Crystal	System	Method	Remark	Result
substrate-free Hf$_{0.5}$Zr$_{0.5}$O$_2$ film with a thickness of 6 cation layers, cut parallel to the (001) plane of the polar Pca21 crystal	P along c, Hf/Zr alternating planes, 1×2, +P face capped with 2 OH⁻ and −P face with 2 H⁺, 2×Sm_Hf and 1×V_O per 53 Å² cell, dopants in the centre layers	r2SCAN+rVV10	not checked against measurements; the doped film is only metastable	average bond-vector change from doping in cation layer 1, counting from the positively polarized face 0.04 angstrom; average bond-vector change from doping in cation layer 2, counting from the positively polarized face 0.05 angstrom; average bond-vector change from doping in cation layer 3, counting from the positively polarized face 0.19 angstrom; average bond-vector change from doping in cation layer 4, counting from the positively polarized face 0.39 angstrom; average bond-vector change from doping in cation layer 5, counting from the positively polarized face 0.51 angstrom; average bond-vector change from doping in cation layer 6, counting from the positively polarized face 0.48 angstrom
substrate-free Hf$_{0.5}$Zr$_{0.5}$O$_2$ film with a thickness of 6 cation layers, cut parallel to the (001) plane of the polar Pca21 crystal	polar axis c, Hf and Zr in alternate planes, 1×2 cell, with 2 × (OH⁻ added on the positive face and H⁺ added on the negative face), doped with 1 Ta for Hf and 1 N for O per 53 Å² cell, dopants in the outermost cation layer at the polarization's negative face	r2SCAN+rVV10	not checked against measurements	average bond-vector change from doping in cation layer 1, counting from the positively polarized face 0.00 angstrom; average bond-vector change from doping in cation layer 2, counting from the positively polarized face 0.00 angstrom; average bond-vector change from doping in cation layer 3, counting from the positively polarized face 0.01 angstrom; average bond-vector change from doping in cation layer 4, counting from the positively polarized face 0.02 angstrom; average bond-vector change from doping in cation layer 5, counting from the positively polarized face 0.10 angstrom; average bond-vector change from doping in cation layer 6, counting from the positively polarized face 0.15 angstrom
unsupported (101) nanosheet comprising 6 cationic layers of t-Hf$_{0.5}$Zr$_{0.5}$O$_2$ (P42/nmc)	indexed on a 3.6 × 3.6 × 5.2 Å cell, Hf and Zr in alternate planes, bare, 2 Gd for Hf and 1 O vacancy per 45 Å² cell, dopants in the second cation layer	r2SCAN+rVV10	not checked against measurements	average bond-vector distortion on doping, cation layer 1 counted from the dopant side 0.52 angstrom; average bond-vector distortion on doping, cation layer 2 counted from the dopant side 0.33 angstrom; average bond-vector distortion on doping, cation layer 3 counted from the dopant side 0.13 angstrom; average bond-vector distortion on doping, cation layer 4 counted from the dopant side 0.06 angstrom; average bond-vector distortion on doping, cation layer 5 counted from the dopant side 0.03 angstrom; average bond-vector distortion on doping, cation layer 6 counted from the dopant side 0.02 angstrom